First-principles data

- Mg2SrCs2S4 (C2/m): WC ΔE_f -1.70 eV per atom
- SnZnAsSb (R3m): hybrid DFT (HSE06) (remark: doubtful: it includes the strain energy of another functional's geometry) ΔE_f -0.16 eV per atom
- ordered HgS0.75Se0.125Te0.125 (R3m): N12 (remark: doubtful: it includes the strain energy of another functional's geometry) ΔE_f -0.09 eV per atom
- CrZr2N (P-3m1): DFT-PBEsol ΔE_f -0.66 eV per atom
- AlAg3B8 (P6/mmm): MS-B86bl ΔE_f 0.31 eV per atom
- ordered Ta0.75Nb0.25S2 (R-3m): vdW-DF-cx ΔE_f -1.35 eV per atom
- SrRaSTe (R3m): hybrid DFT (HSE06) (remark: doubtful: it includes the strain energy of another functional's geometry) ΔE_f -2.01 eV per atom
- CaLa2ZrO6 (R3): DFT (r2SCAN) ΔE_f -3.63 eV per atom